DFT results

GaS (C2/m)
functional: r2SCAN+rVV10
mean phonon frequency (Ga): 177 cm-1
mean phonon frequency (S): 261 cm-1

alpha-SrSiO3
functional: r2SCAN meta-GGA
highest polar longitudinal frequency: 1147 cm-1

Zr5Ti7O24 (P2)
functional: r2SCAN meta-GGA
remark: without LO-TO splitting
highest zone-center phonon frequency: 811 cm-1

VFeRuAl (F-43m), conduction electrons
functional: r2SCAN + SOC
remark: The undoped crystal's own electrons and holes change the coefficient by 10 μV/K or more up to 10²⁰ per cm³ at 300 K, up to 10²⁰ at 600 K and up to 10²¹ at 900 K, and the second set's often at heavier doping and lower temperature too. Those values hang on the overlap, and on giving electrons and holes the same relaxation time. HSE06 gives these bands a gap of 0.71 eV
Seebeck coefficient at 600 K (doping 1e+18 per cm³): -8 μV/K
Seebeck coefficient at 600 K (doping 1e+19 per cm³): -10 μV/K
Seebeck coefficient at 600 K (doping 1e+20 per cm³): -22 μV/K
Seebeck coefficient at 600 K (doping 1e+21 per cm³): -56 μV/K